| compound | symmetry | method | remark | E_mix (ref. HgSe and HgS, both F-43m) [meV per atom] |
|---|---|---|---|---|
| ordered HgSe0.25S0.75 | P-43m, cubic | revPBE | doubtful: it includes the strain energy of another functional's geometry | 4.309 |
| Hg2SeS | P-4m2 | revPBE | doubtful: it includes the strain energy of another functional's geometry | 5.281 |